crystal & symmetry & system & functional & result \\
\hline
ZrIr2Au & P4/mmm & +1% uniaxial strain along [001] & v2-sregTM & N(E) within ~0.2 eV of E$_F$ 0.772 states/eV per atom; avg. Fermi velocity v$_F$ 3.288 10⁵ m/s \\
Co$_5$Mn$_4$ & No. 139 & +3.6% [100] uniaxial strain & r2SCAN meta-GGA & total magnetic moment per atom 2.5 Bohr magnetons per atom \\
Fe$_3$Ni$_6$PdPt$_2$ & No. 25 & P = 5 GPa & EAM (force field) & atomic volume 11 Å3/atom \\
C$_3$Hf$_3$NV & No. 8 & cell parameters taken from Ti$_3$VC$_3$N & HSE06 hybrid DFT & calculated bandgap 0.0 eV \\